DFT results

the Ga4AlAs5(100) surface in #82 (9.1 Å film) was studied in PBEsol, where its electron affinity (EA) equals 3.58 eV. the SnGeO4(100) surface in #113 (6.9 Å film) was studied in PBE, where its electron affinity (EA) equals 6.16 eV. Within PBEsol, a (100) slab of rutile (titanium(IV) oxide) (11.5 Å film) is found to have an electron affinity (EA) of 5.59 eV. In the lab, TiO2 (rutile, P42/mnm) shows an electron affinity of 4 eV (single crystal, vacuum-reduced n-type, derived using Au work function 4.9 eV, Au Schottky barrier height). The (10-10) surface of Sc2InN3 in P-3m1 (11.2 Å film) was studied in HSE06, where its electron affinity (EA) equals 3.18 eV. Within LDA, the Pb2SnSSe2(11-20) surface in #156 (4.3 Å film) is found to have an electron affinity (EA) of 3.78 eV. Within HSE06@PBE, the silicon(IV) oxide(010) surface in #33 (10.7 Å film) is found to have an electron affinity (EA) of 3.90 eV. In experiments on SiO2 (amorphous), the electron affinity is 0.9 eV (298 K). Within HSE06@PBE, the CdZnS2(11-20) surface in #160 (7.9 Å film) is found to have an electron affinity (EA) of 3.79 eV. Within HSE06@PBE, a sheet of WMoS4 in Cm (1 layer) is found to have an electron affinity (EA) of 3.62 eV. Within PBE, the c-boron monophosphide(110) surface (8.0 Å film) is found to have an electron affinity (EA) of 5.12 eV. Within HSE06@PBE, the Ge2SiN4(010) surface in #11 (7.6 Å film) is found to have an electron affinity (EA) of 4.59 eV. Within PBEsol, the Cd2HgSeTe2(11-20) surface in #156 (9.0 Å film) is found to have an electron affinity (EA) of 4.32 eV. Within PBEsol, the Hg2SSe(11-20) surface in #156 (10.6 Å film) is found to have an electron affinity (EA) of 4.92 eV. the tetragonal zirconium(IV) oxide(100) surface (5.4 Å film) was studied in PW91, where its electron affinity (EA) equals 2.05 eV. Experimentally, ZrO2 (phase not stated) has an electron affinity of 2.07 eV. Within PBE+D3(BJ), a two-dimensional (2D) nanosheet of tetradymite-type Sb2SeTe2 (3 layers) is found to have an electron affinity (EA) of 4.40 eV. Within r2SCAN, the LaAlH6(11-20) surface in #166 (6.4 Å film) is found to have an electron affinity (EA) of 2.70 eV. A sheet of GeSb2Se4 in R3m (1 layer) was studied in LDA (remark: doubtful), where its electron affinity (EA) equals 5.68 eV.